Calculated properties

Formula  Space group  Case  Theory  Remark  Surface energy per unit area [J m-2]
Au4InPd(100) surface  C2/m  17.4 Å thick film  HSE  doubtful: it includes the strain energy of another functional's geometry  0.99
Au5Zn2(001) surface  C2/c  11.0 Å thick film  GGA-PBEsol  -  1.07
AsTi2(001) surface  I4/mmm  14.1 Å thick film  DFT-LDA  doubtful: it includes the strain energy of another functional's geometry  1.75
Sc2RuIn  P4/mmm  (110) surface, 6.9 Å film  GGA-PBEsol  -  1.63
AgAlZr(010) surface  Cmcm  8.0 Å thick film  GGA-PBEsol  -  1.59
AgRu5Y6(001) surface  Immm  7.2 Å thick film  HSE  doubtful: it includes the strain energy of another functional's geometry  1.84
Co3Cu  P4/mmm  (110) surface, 8.7 Å film  MS-B86bl  doubtful: it includes the strain energy of another functional's geometry  2.16
AgAl3Co2(110) surface  P4/mmm  4.0 Å thick film  PBEsol+SOC  -  1.95
SrAuIn  Pnma  (100) surface, 3.8 Å film  GGA-PBEsol  -  0.85
GaGe2Pd8(001) surface  Immm  11.6 Å thick film  r²SCAN  -  1.42
ErRu2Si2  I4/mmm  (100) surface, 6.2 Å film  CHGNet 0.3.0 (machine-learned potential)  -  1.14
CrRu3  P63/mmc  (0001) surface, 4.2 Å film  GGA-PBEsol  -  2.71
Ba2S3Y(11-20) surface  P-3m1  12.5 Å thick film  GGA-PBEsol  -  0.79
RuSnSe  P21/c  (100) surface, 11.8 Å film  PET-OMAD-S (machine-learned potential)  -  0.88
Mg2S2SeZn(110) surface  Cmc21  18.0 Å thick film  HSE  -  0.44
Cs2BaI4  C2/m  (001) surface, 9.3 Å film  PET-MAD-S 1.6 (machine-learned potential)  -  0.12
orthorhombic ruthenium diboride(100) surface  -  18.5 Å thick film  r2SCAN+SOC  doubtful: it includes the strain energy of another functional's geometry  2.70
ordered Cd0.2Hg0.4Zn0.4Te(100) surface  C2  20.0 Å thick film  HSE  -  0.40
H6IrK2Na(110) surface  Fm-3m  11.3 Å thick film  SevenNet-l3i5 (machine-learned potential)  -  0.24
TlCO2H(001) surface  Pnna  11.7 Å thick film  r2SCAN+SOC  doubtful: it includes the strain energy of another functional's geometry  0.24
In2Te(010) surface  Cmcm  19.4 Å thick film  PET-MAD-S 1.6 (machine-learned potential)  -  0.38
BMo4Si(101) surface  P4/mcc  9.2 Å thick film  HSE  doubtful: it includes the strain energy of another functional's geometry  2.72
LaAu6  C2/c  (001) surface, 8.9 Å film  r2SCAN+SOC  doubtful: it includes the strain energy of another functional's geometry  0.97
Sc2SbS  R-3m  (11-20) surface, 9.5 Å film  HSE  doubtful: it includes the strain energy of another functional's geometry  0.90
BaGeIrO6(11-20) surface  P312  10.2 Å thick film  MACE-MPA-0 (machine-learned potential)  not the ground state  0.66
Al3Fe4Mn(110) surface  P4/mmm  4.0 Å thick film  r²SCAN  doubtful  1.38
V2TiMoO8  Cmm2  (100) surface, 9.7 Å film  GGA-PBEsol  doubtful  0.79
ordered Cd0.5Zn0.5S(010) surface  Cm  7.9 Å thick film  HISS  doubtful: it includes the strain energy of another functional's geometry  0.45
GaRh3(111) surface  Pm-3m  8.8 Å thick film  HSE12s  doubtful: it includes the strain energy of another functional's geometry  1.66
LaS4Tl5(110) surface  C2/m  8.1 Å thick film  GGA-PBEsol  -  0.40
Ta2Mn3Si  P63/mmc  (10-10) surface, 12.5 Å film  r²SCAN  doubtful  2.85
GeNiTa(010) surface  Pnma  3.7 Å thick film  GGA-PBEsol  -  2.19